Sn on In's site with added F near the interface of amorphous HfO2 on amorphous In2O3, 3.0 Å into the amorphous In2O3 from interface 1 by HISS (remark: one site in one model; involves a charge at which the stack's own anions bond to each other; the same calculation in HSE06 missed its lab check) => transition level above valence band of amorphous In2O3 (+2/0) 1.68 eV